non-crystalline InGaZnO4, Zn atom (neighbours O at 1.89 and 1.99 Å; H at 1.57 Å; nearest metal Zn at 2.94 Å; 1.57 Å from the defect) at an O vacancy holding one H (charge +1; as H on metal; the missing O was bonded to 1 Ga and 2 Zn; nearest metals Zn at 1.8 Å, Zn at 2.6 Å, Ga at 3.5 Å, Zn at 3.6 Å and Zn at 3.6 Å)
functional: HSE06 on r2SCAN geometries
remark: such values missed their lab check; a learned potential made the glass; includes a lasting rearrangement of the glass
QCC C_Q for Zn-67: 54.5 MHz
asymmetry parameter η of the electric field gradient tensor: 0.56